First-principles data

We ran derived from PBEsol and from the RPA on formation and cohesion (on PBE's orbitals) on CeNH (space group F-43m) and found that its RPA correction to the formation energy is -0.02 eV atom⁻¹.